Compound  Space group  System  Theory  Remark  Result
monoclinic RuNiSi2  P21  under biaxial strain of +1.6% in the (100) plane  HSE03  doubtful: the gap is so narrow that the bands may be crossed or inverted  calculated smallest direct gap 0.351 eV
rhombohedral Li2BiVO6  R3  -  PBEsol  -  mean electron mass 1.19 m_e
rhombohedral Ni2ZrTiO6  R3  -  PBE  -  volume 10.9 Å³/atom
tetragonal GeInSbS4  I-4m2  -  PBE  -  calculated band gap 0.00 eV
VSnSe4  P2/m  +2.4% uniaxial strain along [001]  PBE+D3(BJ)  -  density of states within about 0.2 eV of the Fermi level 0.566 states/eV per atom; spin polarisation near the Fermi level 37.97 %; largest spin moment on one atom 0.837 μB; energy relative to the unstrained cell 3.648 meV/atom; uniaxial stress, positive in tension 2.103 GPa
Ga2S2Te  I41md  -  r²SCAN+D3(BJ)  -  energy of formation -0.73 eV/atom
trigonal NbMoN2  P-3m1  +2.4% (10-10) biaxial strain, out-of-plane dimension fixed  PET-MAD-S 1.6 (machine-learned potential)  -  energy relative to the unstrained cell 27.15 meV/atom; mean in-plane stress, positive in tension 16.93 GPa
monoclinic Hg3Zn5O8  Pm  -  PBE  -  density 7.681 g/cm³; mean distance to the nearest neighbour 2.043 Å; lattice constant a 8.235 Å; lattice constant b 3.360 Å; lattice constant c 8.311 Å; β of the conventional cell 96.58 °
monoclinic Hf2SnPtS8  P2/m  -  GW (G0W0 from PBE)  -  calculated band gap 1.43 eV
ReO3-type WO3  -  under biaxial strain of +2% in the (110) plane  CHGNet 0.3.0 (machine-learned potential)  -  lowest optical phonon at the zone centre (negative if imaginary) -212.2 cm⁻¹
monoclinic InGaAlAs3  Cm  -  SevenNet-0 (machine-learned potential)  without LO-TO splitting  top optical phonon 302 cm-1
orthorhombic InB5As6  Amm2  external pressure of 6 GPa  RPBE  -  density of states within about 0.4 eV of the Fermi level 0.143 states/eV per atom
tetragonal ScAlN2  P4/mmm  under biaxial strain of +0.8% in the (100) plane  PBE+D2  -  calculated smallest direct gap 0.717 eV
hexagonal AgAl  P63/mmc  keeping the CoAl lattice  LDA  doubtful  mean Fermi velocity 8.101 10⁵ m/s
Pb5Se3Te2  C2/m  +1% biaxial strain in the (001) plane  PET-MAD-S 1.6 (machine-learned potential)  -  energy relative to the unstrained cell 1.474 meV/atom; mean in-plane stress, positive in tension 0.735 GPa
TiTa2W2Cr  C2/m  +3.6% uniaxial strain along [100]  PBEsol  -  volume 16.2 Å³/atom